According to r2SCAN-L, the (111) surface plane of La6CSb2 (space group Fm-3m) (d_slab = 17.3 Å) has a computed band gap of 0.0 eV.
At the HSE06 level, In3Al2P4Sb (space group R3m) shows a computed band gap of 1.1 eV.
At the r2SCAN+D3(BJ)-ATM+SOC level, Ru5TaSi4 (space group P4/mmm) shows a computed band gap of 0.0 eV.
At the PBEsol level, the (11-20) surface plane of GaZn3La4 (space group R-3m) (d_slab = 5.2 Å) shows a computed band gap of 0.0 eV.
According to SCAN+rVV10, the (0001) surface plane of Ni3Ta (space group R-3m) (d_slab = 12.8 Å) has a computed band gap of 0.0 eV.
At the HSE06 level, the (111) surface plane of Tl2PtCl6 (thallium chloroplatinate) (space group Fm-3m) (d_slab = 5.6 Å) shows a computed band gap of 3.2 eV.
At the HSE06 level, the (0001) surface plane of In3CuAg3 (space group P63/mmc) (d_slab = 11.2 Å) shows a computed band gap of 0.0 eV.
According to PBEsol, Sc2Zn3Al (space group P63/mmc) has a computed band gap of 0.0 eV.
According to HSE06, the (0001) surface plane of Cu2NiMg4 (space group R-3m) (d_slab = 14.0 Å) has a computed band gap of 0.0 eV.
According to optB86b-vdW, the (110) surface plane of NbP2 (niobium diphosphide) (space group C2/m) (d_slab = 12.0 Å) has a computed band gap of 0.0 eV.
According to HSE12, a (001) film of CuSn2 (about 12 Å thick, with In for the outermost Sn) has a computed band gap of 0.0 eV.
At the HSE06 level, Pb4Sr4Si3Ge (space group Pm) shows a computed band gap of 0.0 eV.
According to r2SCAN, the (100) surface plane of AlZnBaSi2 (space group I-4m2) (d_slab = 8.9 Å) has a computed band gap of 0.0 eV.
According to BLYP, the (11-20) surface plane of GaHf2N (space group R-3m) (d_slab = 4.8 Å) has a computed band gap of 0.0 eV.
According to PBEsol, the (100) surface plane of Rh3W (space group I4/mmm) (d_slab = 5.7 Å) has a computed band gap of 0.0 eV.
According to HSE06, the (100) surface plane of Zn3Hg2S2Te3 (space group Imm2) (d_slab = 8.4 Å) has a computed band gap of 1.5 eV.